Computed values

step in which adsorbed CH$_{3}$C(C)CC(CH$_{2}$)CH$_{2}$ and adsorbed O react to give adsorbed CH$_{3}$C(C)CC(CH)CH$_{2}$ and adsorbed OH on Ru(10-15); harmonic transition-state theory on RPBE//rev-vdW-DF2; log10 of the forward rate constant in s⁻¹ at 200 °C, per site at unit coverages: -3.6; log10 of the forward rate constant in s⁻¹ at 300 °C, per site at unit coverages: -0.6; log10 of the forward rate constant in s⁻¹ at 400 °C, per site at unit coverages: 1.5; log10(k$_{rev}$/s⁻¹) at 300 °C, per site at unit coverages: 1.9
SiBr* dissociation to Br* and Si* on the Mo(321) surface; harmonic transition-state theory on RPBE//rev-vdW-DF2 (remark: the saddle is mainly another motion than the bond's breaking); log10(k$_{f}$/s⁻¹) at 200 °C: 8.5; log10(k$_{f}$/s⁻¹) at 300 °C: 9.2; log10(k$_{f}$/s⁻¹) at 400 °C: 9.7; log10(k$_{rev}$/s⁻¹) at 300 °C, per site at unit coverages: -7.5
the reaction HMe-amd* → Me-amd* + H* on Rh(111), HMe-amd: N,N'-dimethylacetamidine, Me-amd: N,N'-dimethylacetamidinate; harmonic transition-state theory on optB88-vdW//rev-vdW-DF2 (remark: the same calculation in rev-vdW-DF2 missed its lab check on barriers); log10(k$_{f}$/s⁻¹) at 200 °C: 8.6; log10(k$_{f}$/s⁻¹) at 300 °C: 9.7; log10(k$_{f}$/s⁻¹) at 400 °C: 10.4; log10(k$_{rev}$/s⁻¹) at 300 °C, per site at unit coverages: 6.2; log10 of the reaction probability per gas-surface collision at 300 °C: 0.0
the reaction CH2NC(CH3)NC* → CHNC(CH3)NC* + H* on Ir(111); harmonic transition-state theory on RPBE//rev-vdW-DF2; log10(k$_{f}$/s⁻¹) at 200 °C: 8.5; log10(k$_{f}$/s⁻¹) at 300 °C: 9.4; log10(k$_{f}$/s⁻¹) at 400 °C: 10.0; log10(k$_{rev}$/s⁻¹) at 300 °C, per site at unit coverages: 7.1